DFT results

* amorphous InGaZnO$_4$ bearing 6.9 OH groups per square nanometer, surface Ga atom (bonded to 3 O, and to O of the adsorbate; 1.2 Å below the adsorbate-free surface's top heavy atom) beside intact adsorbed AlMe2(OiPr), areal coverage of 0.86 per square nanometer: HSE06 ΔSCF on r2SCAN+rVV10 geometries (remark: its lab check passed, but had no case like this; one small patch, and a learned potential made the glass; the surface is metastable, as it has a lower form; a bond of the surface opens) E$_B$(Ga 2p3/2) − E$_B$(substrate Ga 2p3/2) 0.63 eV